Computed values

Calculations on GaAl4Sb5 (Cm) with DFT-HSE06 yield a volume of 29.3 Å³ per atom.
Calculations on AgMnAlTe3 (P1) with DFT-PBEsol yield a largest spin moment on one atom of 4.144 μB and a hole mass (harmonic mean over directions) of 0.810 m_e.
With DFT-r2SCAN, we obtain for MgHf₂C (P6₃/mmc) an energy of formation of -0.56 eV per atom.
Calculations on SrPt₂Cd₃ (P6/mmm) with DFT-HSE06 yield an energy of formation of -0.54 eV per atom.
Calculations on Rb2KIrCl6 (I4/m) with DFT-r2SCAN (remark: doubtful) yield a mean electron mass of 1.04 electron masses.
Calculations on Cs₂H₂S (I4/mmm) with DFT-PBEsol (remark: without LO-TO splitting) yield a top optical phonon of 4042 cm⁻¹.
Calculations on Ba2MgP2 (Cmc21) with r²SCAN+D4 yield a mean electron mass of 0.46 electron masses.
Calculations on ordered Cs₀.₅K₀.₅MgSb₀.₂₅As₀.₇₅ (I4mm) (-1.5% (001) biaxial strain) with DFT-PBEsol yield a volume of 29.6 Å³ per atom.
Calculations on ZrGa (P4/mmm) (using the ZrAl cell parameters) with DFT-r2SCAN yield a resistivity times mean free path, ρλ (in the basal plane) of 8.716 10⁻¹⁶ Ω m² and a resistivity times mean free path, ρλ (along c) of 14.12 10⁻¹⁶ Ω m².
Calculations on Au₃Cu (Pm-3m) (under uniaxial strain of -4.5% in the [111] direction) with EAM (force field) yield a lowest optical phonon at the zone centre (negative if imaginary) of 75.76 cm⁻¹.
With DFT-HSE06, we obtain for Sn2Ge5C (Cmm2) (-0.8% biaxial strain in the (100) plane) a volume of 22.1 Å³ per atom.
Calculations on Y₄Sc (I4/m) with DFT-HSE06 (remark: doubtful: it includes the strain energy of another functional's geometry) yield an energy of formation of 0.09 eV per atom.